Task: estimate the TPSSh result for C2H4As4 (Cc).
Answer: computed VBM–CBM gap 2.19 eV